Computed values

the study of a defect (r²SCAN, against HSE06's band edges) gives interstitial H in La3YO6 in R-3 an E$_{form}$ (mid-gap Fermi level, growth conditions favoring the defect) of 0.78 eV.

the study of a defect (r²SCAN, against HSE06's band edges) gives interstitial As in Si2ON2 in Cmc21 an E$_{form}$ (mid-gap Fermi level, growth conditions favoring the defect) of 5.52 eV and an energy to form the interstitial from its elemental reservoir at a mid-gap Fermi level of 5.52 eV.

the study of a defect (r²SCAN+rVV10, against HSE06's band edges) predicts that interstitial O (O$_{\mathrm{i}}$) in rhombohedral ordered Mg$_{0.5}$Hg$_{0.5}$Se$_{0.5}$S$_{0.5}$ in No. 160 has an E$_{form}$ (mid-gap Fermi level, growth conditions favoring the defect) of 1.74 eV and an energy to form the interstitial from its elemental reservoir at a mid-gap Fermi level of -0.93 eV.

the study of a defect (r²SCAN, against HSE06's band edges, with one trapped carrier's self-interaction removed) predicts that interstitial Cd in Ti3W2O12 in Pbcn has an E$_{form}$ (mid-gap Fermi level, growth conditions favoring the defect) of -1.61 eV and an energy to form the interstitial from its elemental reservoir at a mid-gap Fermi level of -2.53 eV.

the study of a defect (r²SCAN, against HSE06's band edges) gives interstitial Ta (Ta$_{\mathrm{i}}$) in monoclinic lutetium tantalate in No. 13 an E$_{form}$ (mid-gap Fermi level, growth conditions favoring the defect) of 1.57 eV and an energy to form the interstitial from its elemental reservoir at a mid-gap Fermi level of 1.57 eV.

the study of a defect (r²SCAN, against HSE06's band edges) gives Ru on the vanadium site (Ru$_{\mathrm{V}}$) in zircon-type scandium vanadate an E$_{form}$ (mid-gap Fermi level, growth conditions favoring the defect) of 1.70 eV.

the study of a defect (r²SCAN, against HSE06's band edges) gives Sb on the Te site (Sb$_{\mathrm{Te}}$) in orthorhombic V$_2$Te$_2$O$_9$ in No. 43 an E$_{form}$ (mid-gap Fermi level, growth conditions favoring the defect) of 1.34 eV.

the study of a defect (r²SCAN+rVV10, against HSE06's band edges) gives Br on the Te site (BrTe) in NiAs-type magnesium telluride in No. 194 an E$_{form}$ (mid-gap Fermi level, growth conditions favoring the defect) of -0.28 eV.

the study of a defect (r²SCAN+rVV10, against HSE06's band edges, with one trapped carrier's self-interaction removed) gives Sb on the S site (SbS) in cubic ordered Hg$_{0.25}$Cd$_{0.75}$S in No. 215 an E$_{form}$ (mid-gap Fermi level, growth conditions favoring the defect) of 2.14 eV.

the study of a defect (r²SCAN, against HSE06's band edges) gives Cr on the Ga site (CrGa) in wurtzite gallium(III) nitride in No. 186 an E$_{form}$ (mid-gap Fermi level, growth conditions favoring the defect) of 0.88 eV.

the study of a defect (r²SCAN, against HSE06's band edges) predicts that interstitial H (H$_{\mathrm{i}}$) in orthorhombic Al$_4$SnO$_7$ in No. 31 has an E$_{form}$ (mid-gap Fermi level, growth conditions favoring the defect) of 0.95 eV.

the study of a defect (r²SCAN, against HSE06's band edges, with one trapped carrier's self-interaction removed) predicts that Sr on the Sc site (SrSc) in cubic Sc$_3$Ga$_5$O$_{12}$ in No. 230 has an E$_{form}$ (mid-gap Fermi level, growth conditions favoring the defect) of 0.19 eV and a ΔH$_f$ of the defect at E$_F$ = E$_{VBM}$ + E$_g$/2 on its energetically preferred site, in its most favorable growth limit of 0.19 eV.

the study of a defect (r²SCAN+rVV10, against HSE06's band edges) predicts that Sb on the Se site (SbSe) in orthorhombic ordered Mg$_{0.5}$Zn$_{0.5}$Se in No. 31 has an E$_{form}$ (mid-gap Fermi level, growth conditions favoring the defect) of 1.29 eV and a ΔH$_f$ of the defect at E$_F$ = E$_{VBM}$ + E$_g$/2 on its energetically preferred site, in its most favorable growth limit of 1.29 eV.

the study of a defect (r²SCAN, against HSE06's band edges) predicts that Ag on the Zn site (AgZn) in monoclinic ZnH$_2$C$_4$O$_4$ in No. 15 has an E$_{form}$ (mid-gap Fermi level, growth conditions favoring the defect) of 2.25 eV.

the study of a defect (r²SCAN, against HSE06's band edges) gives Li on the Zn site (LiZn) in LiNbO3-type zinc metatitanate an E$_{form}$ (mid-gap Fermi level, growth conditions favoring the defect) of 0.06 eV.

the study of a defect (r²SCAN+rVV10, against HSE06's band edges) gives Ni on Sn's site in Mg2Sn2AsP3 in C2 an E$_{form}$ (mid-gap Fermi level, growth conditions favoring the defect) of 2.71 eV and a ΔH$_f$ of the defect at E$_F$ = E$_{VBM}$ + E$_g$/2 on its energetically preferred site, in its most favorable growth limit of 2.71 eV.